DFT results

Within PBEsol, NbGeO4 in I-4, #82 (remark: doubtful: two programs disagree under PBEsol) is found to have a formation energy per atom of -1.9 eV atom⁻¹.

GaAl5N5As in P1, #1 (-1.2% (001) biaxial strain) was studied in HSE06, where its computed bandgap equals 1.9 eV.

Within r2SCAN, MgHfZnCd in Amm2 is found to have a cell volume per atom of 19 Å3/atom.

Within PBEsol, WMo3Ni4O16 in C2, #5 (remark: doubtful: the gap is so narrow that the bands may be crossed or inverted) is found to have a computed bandgap of 0.1 eV.

PbGe2Si5 in Pmm2, #25 was studied in PET-OMAD-S (machine-learned potential), where its incompressibility equals 70 GPa.

Sn4ZnCu3La2 in P-4m2, #115 was studied in r2SCAN, where its cell volume per atom equals 22 Å3/atom.

C52H62Si2 in P-1 was studied in r2SCAN+D3(BJ) (remark: without LO-TO splitting), where its highest optical phonon frequency at Γ equals 3219 cm⁻¹.

Within WC, Cu2AgRh in Pmm2, #25 is found to have a formation energy per atom of 0.1 eV atom⁻¹.

Be4FeSi in F-43m was studied in PBEsol, where its ν (Hill average) equals 0.160, its longitudinal sound velocity vl (polycrystalline) equals 9.903 km s⁻¹, its isotropic aggregate VS equals 6.303 km s⁻¹ and its elastic Debye temperature θD equals 1020 K.

Within MACE-MPA-0 (machine-learned potential), Ni4VTi3 in P4/mmm, #123 is found to have a lowest optical-branch frequency at the BZ center (negative for an imaginary mode) of 77.20 cm⁻¹.

Mo5Ta2 in R-3m, #166 (+2% (10-10) biaxial strain) was studied in r2SCAN, where its cell volume per atom equals 17 Å3/atom.

Al3Cu2CoTaScLi in Pm, #6 (+1.6% (001) biaxial strain) was studied in r2SCAN, where its cell volume per atom equals 15 Å3/atom.